| crystal | symmetry | theory | result |
|---|---|---|---|
| CaCe2Se2F4 | I4/mmm | r²SCAN | electron mass (in the ab plane) 0.57 m_e; electron mass (along c) 5.3 m_e |
| K2Na2NpS4 | C2/m | r²SCAN+rVV10 | nearest neighbours (Np–S) 2.68 Å; nearest neighbours (Na–S) 2.70 Å; nearest neighbours (K–S) 3.10 Å |